According to rev-vdW-DF2, LiNbOsSn (#216) has a ΔH_f of -0.2 eV per atom.

At the r2SCAN+SOC level, AgCu (#38) (remark: doubtful: it includes the strain energy of another functional's geometry) shows a ΔH_f of 0.4 eV per atom.

At the PBEsol level, Lu3C2 (#164) shows a ΔH_f of -0.4 eV per atom.

According to PET-OMat-S (machine-learned potential), LaMnFeGe2 (I-4m2) has a ΔH_f of -0.5 eV per atom.

At the PBEsol level, TaNbTiN3 (#38) shows a ΔH_f of -1.4 eV per atom.

According to HSE06, Li2PtIn (#216) has a ΔH_f of -0.6 eV per atom.

According to MACE-MPA-0 (machine-learned potential), RbAuSeTe2 (#15) has a ΔH_f of -0.4 eV per atom.

At the HSE06 level, Ta5Cr (#12) shows a ΔH_f of 0.2 eV per atom.

At the PET-OMAD-S (machine-learned potential) level, InAl2PAs2 (#71) shows a ΔH_f of -0.2 eV per atom.

According to PBEsol, TiIrCu2 (#123) has a ΔH_f of -0.3 eV per atom.

At the AM05 level, CaNiSiGe2 (I4mm) shows a ΔH_f of -0.5 eV per atom.

According to rMS-RPBEl, Na2Pd3Se4 (#69) has a ΔH_f of -0.6 eV per atom.

According to optPBE-vdW, BeZnPb2Sb2As2 (P1) has a ΔH_f of 0.0 eV per atom.

At the PET-OMAD-S (machine-learned potential) level, La2ScSnN (#123) shows a ΔH_f of -1.0 eV per atom.

At the r2SCAN+D3(BJ) level, InSb3SeTe5 (#160) shows a ΔH_f of -0.2 eV per atom.

At the r2SCAN+rVV10 level, YPtAuAg (#119) shows a ΔH_f of -0.7 eV per atom.

At the vdW-DF level, Zr3NbPd8 (#12) (remark: doubtful: it includes the strain energy of another functional's geometry) shows a ΔH_f of -0.6 eV per atom.

According to r2SCAN, ordered CdSe0.5Te0.5 (#59) has a ΔH_f of -0.5 eV per atom.

According to rVV10, Pt3SeS5 (#156) has a ΔH_f of -0.4 eV per atom.

At the mBEEF level, HfMoN2 (Pmma) (remark: doubtful: it includes the strain energy of another functional's geometry) shows a ΔH_f of -1.0 eV per atom.

At the TM level, Ta2NbV2N5 (#156) shows a ΔH_f of -1.2 eV per atom.

At the SCAN level, Ga3AlN3Sb (#8) (remark: doubtful: it includes the strain energy of another functional's geometry) shows a ΔH_f of -0.3 eV per atom.

According to PBEsol, NaZnP (P-6m2) has a ΔH_f of -0.4 eV per atom.

According to PBEsol, K2S (P42/mnm) has a ΔH_f of -1.0 eV per atom. In experiments on K2S (Fm-3m), the formation enthalpy is -91 kcal/mol, or -1.32 eV/atom (298 K).